Computed values

r²SCAN gives tetragonal Fe-Rh-Zn compound FeRh<sub>2</sub>Zn [P4/mmm] a V/N of 13 Å^3/atom.

r²SCAN gives rhombohedral NaNiAsO<sub>4</sub> [R-3] a volumetric mass density of 3.94 g cm⁻³, a formation energy ΔE<sub>cp</sub> relative to the most competing phases of -10 meV atom⁻¹ and an atomisation energy per atom of 4.40 eV/atom.

the RPA on formation and cohesion (on PBEsol's orbitals) predicts that Pd2SnSb [P-6m2] (remark: from white Sn) has an E<sub>f</sub> (RPA) of -0.52 eV/atom.

r²SCAN predicts that orthorhombic lithium yttrium hydride LiY<sub>2</sub>H<sub>6</sub> [Immm] has a magnetization M of 0.0 Bohr magnetons per atom.

r²SCAN gives triclinic Li<sub>2</sub>MoNF<sub>5</sub> [P-1] a formation energy ΔE<sub>cp</sub> relative to the most competing phases of 27 meV atom⁻¹.

r²SCAN predicts that trigonal molybdenum nickel copper phosphide Mo<sub>2</sub>NiCuP<sub>4</sub> [P-3m1] has an occupied Mo d-band center of -3.59 eV.

r²SCAN predicts that Ti2Co3Ni3 [P63/mmc] has a V/N of 11 Å^3/atom.

HSE predicts that orthorhombic terbium vanadium oxide TbVO<sub>3</sub> [Pnma] (remark: 4f levels left out) has a calculated band gap E<sub>g</sub> of 2.6 eV.

HSE gives CsLa4Sb3Se2 [R3m] a calculated band gap E<sub>g</sub> of 0.4 eV.

r²SCAN predicts that orthorhombic PtGeS [Pca2<sub>1</sub>] has a V/N of 17 Å^3/atom.

r²SCAN predicts that EuY3S4 [Pmmm] has a bulk modulus of 88 GPa.

r2SCAN+U predicts that orthorhombic Fe<sub>2</sub>AsO<sub>6</sub> [Pmn2<sub>1</sub>] has a ΔE<sub>f</sub> of -1.4 eV/atom.

r2SCAN+U gives monoclinic NaCo4O5 [Pm, No. 6] a magnetization M of 0.0 Bohr magnetons per atom.

r2SCAN+U predicts that MnVO<sub>3</sub>-I has a μ_0M_s of 0.00 T and an energy gain of the FM state over the most stable alternative spin configuration of -6.8 meV per magnetic atom.

r²SCAN gives orthorhombic Sc-Co-In compound ScCoIn<sub>2</sub> [Cmcm] a site magnetic moment (max.) of 1.29 Bohr magnetons, a μ_0M_s of 0.00 T, an abs(P(E<sub>F</sub>)) of 0.0 % and an energy gain of the FM state over the most stable alternative spin configuration of -27 meV per magnetic atom.

GGA-PBE gives KH3 [Cmcm] a calculated minimum direct energy gap of 3.80 eV.